Simulation summary

Compound  Symmetry  System  Method  Remark  Result
gas-phase ligand exchange Rh(acac)(cod) + SiH2Cl2 → RhH(cod) + SiHCl2OC(CH3)(CHC(CH3)(O))  -  acac: acetylacetonate, cod: 1,5-cyclooctadiene  r²SCAN-D4 on a saddle from the learned potential OrbMol-v2  not checked against measurements; DFT didn't confirm this saddle  electronic energy of the singlet transition state relative to the separated reactants 106.9 kJ mol⁻¹
monoclinic ZrO2  P21/c  F on O's site next to interstitial F, charge +1, spin 1/2, on the O site with 3 Zr at a mean 2.09 Å, about C1 symmetry, nucleus: Zr with 7 O at 2.06 to 2.32 Å and 1 F at 2.18 Å, 2.24 Å from the atom with the most spin  PBEsol on HSE06 geometries  the isotropic part lacks core polarization  ⁹¹Zr anisotropic hyperfine coupling constant b (A∥ = a + 2b) -1.57 MHz
Cu(100) (clean surface)  -  ordered monolayer of the alcohol C12H26O (R-OH → RO* + ½ H2, R = dodecyl), 3.94 molecules per nm², 1 per cell  BEEF-vdW on rev-vdW-DF2 geometries  not checked against measurements  grafting energy per molecule from the vapour onto the ungrafted surface (favourable when negative) -0.82 eV; WF of the uncoated surface 4.73 eV
substrate-free Hf0.5Zr0.5O2 film 6 cation layers thick, cut parallel to the (001) plane of the tetragonal P42/nmc crystal  -  indexed on a 3.6 × 3.6 × 5.2 Å cell, Hf and Zr in alternate planes, with 2 H2O taken up on each face per 26 Å² cell  PBEsol on r²SCAN+rVV10 geometries  the same calculation in r2SCAN+rVV10 missed its lab check; the bare film is only metastable; it may have no barrier to the lower form; only metastable  average adsorption energy E_ads per H2O molecule, referenced to the clean slab (negative if favourable) -1.278 eV
one CO2 molecule on a free-standing h-BN sheet one atomic layer thick with a hole made by removing 16 atoms in four pyrene-fused rings, its 10 edge atoms each bearing a single H  -  the relaxed defect's two sides differ, and one is called the upper, at the transition state for passing through  HSE06-D3(BJ) on r²SCAN+rVV10 geometries  -  calculated electronic bandgap at the Gamma point (periodic sheet, 122 atoms) 5.63 eV
SiHBr2* → SiBr2* + H* on the Sc/Si-terminated ScSi(010) surface (lattice constants c < a < b)  -  -  harmonic transition-state theory on optB88-vdW//rev-vdW-DF2  the same calculation in rev-vdW-DF2 missed its lab check on barriers; only an estimate, as no saddle converged  lg(k_rev/s⁻¹) at 300 °C, site-normalised, unit coverages 9.2
monoclinic HfO2  -  complex formed by a Sn-on-Hf substitution and an Al-on-Hf substitution (SnHf–AlHf), charge 0, spin 1/2, about C1 symmetry, nucleus: O with 1 Al at 1.85 Å and 2 Hf at 2.04 to 2.13 Å, 2.64 Å from the atom with the most spin  HSE06  a lower, rearranged state exists  isotropic part of the ¹⁷O hyperfine tensor -6.80 MHz; ¹⁷O anisotropic hfi parameter (A∥ − a)/2 -6.06 MHz; nuclear quadrupole coupling constant of ¹⁷O -1.11 MHz; η_EFG 0.41; net unpaired spin inside the atomic Voronoi polyhedron 0.033 electrons; s-projected spin magnetization within the atom's PAW sphere 0.001 electrons
Si  -  complex formed by a Sn substitutional and a S substitutional (SnSi–SSi), charge +1, spin 1/2, about C3v symmetry, nucleus: Si with 4 Si at 2.36 Å, 5.85 Å from the atom with the most spin, mean of 3 alike  PBEsol on HSE06 geometries  probably depends on the cell's size; the isotropic part lacks core polarization  ²⁹Si isotropic hf coupling (A_xx + A_yy + A_zz)/3 -14.8 MHz; b(²⁹Si) (A∥ = a + 2b) -0.34 MHz
amorphous gallium zinc oxide with an atomic Ga:Zn ratio of 1:1  -  Zn atom (bonded to 4 O; 2.53 Å from the defect) (the higher in coupling of 2 such) at an O vacancy holding two H (charge +2; as one H on metal and a hydroxyl; the missing O was bonded to 1 Ga and 2 Zn; nearest metals Ga at 1.7 Å, Zn at 2.1 Å, Zn at 2.1 Å, Zn at 2.9 Å and Zn at 3.8 Å)  r2SCAN  such values missed their lab check; a learned potential made the glass  nuclear quadrupole coupling constant C_Q of ⁶⁷Zn -20.9 MHz; quadrupolar asymmetry 0.56
reaction Cu(CF3C(O)CC(CF3)O)* → Cu* + CF3C(O)CC(CF3)O* on Al/Cu-terminated θ-CuAl2(101)  -  -  harmonic transition-state theory on rev-vdW-DF2  this method missed its lab check on barriers; an earlier saddle may be higher  log10 of the forward rate coefficient in s⁻¹ at 200 °C 8.6; log10 of the forward rate coefficient in s⁻¹ at 300 °C 9.3; log10 of the forward rate coefficient in s⁻¹ at 400 °C 9.7; lg(k_rev/s⁻¹) at 300 °C, site-normalised, unit coverages 7.7
AlP  F-43m, #216  in tension along [100], other stresses relaxed  r2SCAN  -  Cauchy stress at 30% tensile strain 32.8 GPa
amorphous InGaZnO4 with 6.9 OH per nm²  -  band of the symmetric Si-O stretch of O bonded to Ga and Si (mixed with the Ga-O stretch of O bonded to Ga and Si; one mode per cell) at the reacting site after the step O-H* + O-Si(SiCl3)Cl2* → (O)2Si(SiCl3)Cl* + HCl (earlier: Si2Cl6 binds at O-H and loses Cl as HCl; SiCl3 = trichlorosilyl), 1.2 nm² cell  PBEsol  such values missed their lab check in r2SCAN+rVV10; one small patch, and a learned potential made the glass; another conformer than in r2SCAN+rVV10; the product may have lower forms  harmonic frequency ω 939 cm^-1
GaAs  -  Na-on-Ga substitution (NaGa), net spin 0 μB at charge 0 and 1 μB at charge -1  HSE06  the spin is unsure; may be a broken-symmetry spin state; such energies were too low in their lab check  E_em for electron capture at q = 0 (vertical, if radiative) 0.93 eV; vertical photoionisation energy for hole release from charge state 0 0.42 eV
Ir interstitial in hydrogenated amorphous silicon (a-Si:H, 10 at.% H)  -  charge 0, mean over cells' lowest sites  r2SCAN  a learned potential made the glass; an electronic state is unsure  net spin magnetization 1 μB
additional molybdenum atom in the amorphous ZrO2 matrix  -  charge +6, Fermi level at mid-gap, mean over cells' lowest sites  DD-PBE0 on r²SCAN geometries  not checked against measurements; a learned potential made the glass  E_sol (ref. free Mo atom) -5.49 eV
α-quartz SiO2  -  complex formed by a S-on-O substitution and a P-on-Si substitution (SO–PSi), charge 0, spin 1/2, about C1 symmetry, nucleus: Si with 4 O at 1.61 to 1.63 Å, 3.09 Å from the atom with the most spin  DD-PBE0 on HSE06 geometries  this charge is never the stable one; the isotropic part lacks core polarization  ²⁹Si isotropic hf coupling (A_xx + A_yy + A_zz)/3 -14.6 MHz; b(²⁹Si) (A∥ = a + 2b) -0.97 MHz
wurtzite GaN  P63mc  Mn on Ga's site next to O on N's site, charge 0, spin 5/2, about Cs symmetry, nucleus: Ga with 4 N at 1.90 to 1.96 Å, 3.2 Å from the atom with the most spin  HSE06  the isotropic part lacks core polarization  ⁶⁹Ga isotropic hyperfine coupling 8.32 MHz; anisotropic part (A∥ − a_iso)/2 of the ⁶⁹Ga hyperfine interaction 0.68 MHz
ordered ZnSe0.25S0.75  P-43m, #215  Pb-on-Zn substitution (PbZn), an ordered alloy  DD-RSH-CAM  -  nearest-neighbor Pb-S distance (charge state +2) 2.49 Å; off-centre displacement of the Pb atom at charge +2 0.07 Å; nearest-neighbor Pb-S distance (charge state +1) 2.62 Å; off-centre displacement of the Pb atom at charge +1 0.03 Å; nearest-neighbor Pb-S distance (charge state 0) 2.72 Å; off-centre displacement of the Pb atom at charge 0 0.34 Å
C on Si's site near the interface of pseudomorphic Si0.75Ge0.25 on Si(001)  -  3.4 Å into the Si0.75Ge0.25 from interface 1  HISS  one site in one model; shallow levels aren't counted  charge state stable throughout the band gap of Si0.75Ge0.25 0.00 e
N substituting for O, with H added, near the a-SiO2/a-InGaZnO4 interface  -  1.3 Å into the amorphous InGaZnO4 from interface 1  r2SCAN  one site in one model; one charge is only metastable; the glass itself may hold the carrier; the passivant doesn't stay bonded at the defect; includes a wider rearrangement of the stack; an unsure charge correction; the same calculation in HSE06 missed its lab check  +6/+5 trap level above the valence band edge of amorphous InGaZnO4 1.56 eV; +5/+4 trap level above the valence band edge of amorphous InGaZnO4 1.89 eV; +4/+3 trap level above the valence band edge of amorphous InGaZnO4 1.67 eV
TiSi2  Cmcm, #63  Zr-on-Ti substitution (ZrTi)  PBEsol on r²SCAN geometries  not checked against measurements  dissolution energy of Zr with elemental bulk Zr and Ti as reference states 0.06 eV
Nb2N  P-31m, #162  Pt at an interstitial site (Pt_i)  RPBE on r²SCAN geometries  not checked against measurements; a lower, disordered structure isn't counted  Pt defect formation energy (reference: elemental bulk Pt) 5.43 eV
C grain-boundary diffusion in fcc Ir along the Σ5 (310)[001] symmetric tilt boundary  -  -  RPBE  the same calculation in r2SCAN missed its lab check  substitutional C energy relative to the most stable C site there 1.04 eV; energy penalty for interstitial occupancy by C relative to its most stable state there 0.00 eV
F-decorated V_N near the interface between Si3N4 and the polar GaN surfaces  -  5.1 Å into the amorphous Si3N4 from interface 1, the Ga face, (0001), of GaN against Si3N4  r2SCAN  one site in one model; includes a wider rearrangement of the stack; not checked against measurements  E_b(F) at constant q = +1 (vs. free F atom, E_b > 0 means bound) 2.17 eV; E_b(F) at constant q = 0 (vs. free F atom, E_b > 0 means bound) 2.19 eV; energy released on binding a free F atom with the Fermi level in the middle of the GaN band gap 4.14 eV; binding energy relative to an isolated F atom with the Fermi level at the conduction band minimum of GaN (positive = bound) 2.48 eV
WSe2 (4 layers, AbA/BaB/AcA/CaC polytype)  -  sites lettered from the bottom, anions in capitals  optB86b-vdW  not checked against measurements; sensitive to the choice of valence shells  E_b per interface 25.20 meV Å⁻²
C  Fd-3m  Na on C's site, net spin 2 μB at charge +1 and 3 μB at charge 0, in a metastable form at charge +1  r2SCAN  may be a broken-symmetry spin state; such values missed their lab check  lattice relaxation energy in charge state +1, starting from the relaxed structure of charge state 0 0.05 eV; S_HR in charge state +1, from the geometry of charge state 0 0.61; effective phonon frequency ħΩ for charge state +1 in the +1/0 configuration coordinate diagram 89 meV; lattice relaxation energy in charge state 0, starting from the relaxed structure of charge state +1 0.05 eV; S_HR in charge state 0, from the geometry of charge state +1 0.60; effective phonon frequency ħΩ for charge state 0 in the +1/0 configuration coordinate diagram 88 meV
4H-SiC  P6_3mc, #186  complex formed by an O-on-C substitution and a N-on-C substitution (OC–NC), on the hexagonal site of C and the quasi-cubic site of C, net spin 1 μB at charge 0 and 0 μB at charge -1, in a metastable form at charge 0  HSE06 + one-dimensional multiphonon theory  one charge is never the lowest (negative U); it has rearranged away from the named sites; one vibration describes it poorly; such values missed their lab check badly, and real capture can be far faster  electron capture cross section by direct multiphonon emission at 300 K for the defect in charge state 0 3.2e-17 cm²; electron capture cross section by direct multiphonon emission at 150 K for the defect in charge state 0 7.6e-20 cm²; electron capture cross section by direct multiphonon emission at 450 K for the defect in charge state 0 2.3e-16 cm²; direct multiphonon rate coefficient for electron capture at T = 300 K into the defect with initial charge q = 0 6.3e-10 cm³/s; activation energy of the electron capture cross-section near 300 K, charge state 0 0.16 eV
wurtzite AlN  P63mc  Ge on Al's site next to Zn on Al's site, charge 0, atom: Zn with 4 N at 2.00 to 2.06 Å, part of the defect  HSE06 ΔSCF on r²SCAN geometries  such values missed their lab check, which had only other elements  Zn 2p core-level shift with respect to Zn_Al in the -1 charge state 0.57 eV
TiN(111)/o-Hf0.5Zr0.5O2/TiN(111) heterostructure with extra O at an areal density of 5.6 nm⁻²  -  N atom (bonded to 6 Ti at 2.15 to 2.17 Å; 3.0 Å from the defect's centre; 3.5 Å into the electrode from the electrode's outer plane that the polarization points away from) at O on N's site (3.5 Å into the electrode from the electrode's outer plane that the polarization points towards) in a stack  LAK ΔSCF on r²SCAN geometries  atoms' shifts narrowly missed their lab check; one small model of the interface; the oxide has a head-to-head domain wall  N 1s core-electron binding energy (CEBE) from the Fermi level, with one-line calibration to experiment 396.92 eV; ΔE_B(N 1s) relative to the electrode-interior average without the defect 0.02 eV
amorphous indium zinc oxide with an atomic In:Zn ratio of 5:1  -  O atom (neighbours In at 2.10 Å (which has 6 O), In at 2.19 Å (6 O), In at 2.29 Å (6 O), In at 2.39 Å (6 O)), defect-free, quenched sample 6, 1 eV broadening, energy scale calibrated to ZnO's measured peak  r²SCAN with half a core hole  not checked against measurements; a learned potential made the glass  maximum cross-section σ_max of the 1st of 4 O K-edge absorption peaks 1.34 Mb; cross section at the 2nd of 4 maxima in the O K-edge NEXAFS 0.59 Mb; O K-edge NEXAFS cross section at the 3rd of 4 maxima 0.92 Mb; absolute height of the 4th of 4 oxygen K-edge XAS peaks 0.44 Mb
dissociation of adsorbed Ta(CH3)NCl2 into adsorbed Ta(CH3)Cl2 and adsorbed N on the N-terminated (10-11) surface of ε-TaN  -  -  rev-vdW-DF2  the saddle has no imaginary mode on a rigid slab  transition-state Ta–N bond length for the bond being broken 3.41 Å; net Bader charge of the adsorbate at the transition state -1.20 e; ZPE correction to the forward barrier -0.01 eV
hydroxylated wurtzite ZnO(0001), with 5.6 bridging OH per nm²  -  O atom (in C2H7OSn; bonded to H and Sn, and to Zn of the surface; donating an H bond to O) of the adsorbed product of the step O-SnMe3* + H2O → O-SnMe2(OH)* + CH4 (earlier: SnMe4 binds at O-H and loses Me as CH4), coverage 0.92 per nm²  r²SCAN ΔSCF on r²SCAN+rVV10 geometries  its lab check passed, but had no case like this; the slab has an unscreened polarization field; the slab's own field lowers the top's lines by roughly 0.2 eV against the substrate's; the product may have lower forms  O 1s core-level binding energy (CLBE, from the surface's pre-adsorption vacuum level, aligned to one measured peak) 534.46 eV; ΔBE(O 1s) vs. the substrate peak 1.19 eV; initial-state part of BE(O 1s) − BE(substrate O 1s) 0.44 eV